Calculated properties

Formula, Space group, Theory, Bulk modulus of elasticity [GPa]
RhPd3In4, P4/mmm, r²SCAN, 141
monoclinic As₃Ge₂Mg₂P, C2, r²SCAN, 62.1